Calculations on B20 ruthenium monosilicide (-1.5% biaxial strain in the (001) plane) with MACE-MPA-0 (machine-learned potential) yield an energy relative to the unstrained cell of 6.075 meV/atom and a mean in-plane stress, positive in tension of -5.073 GPa.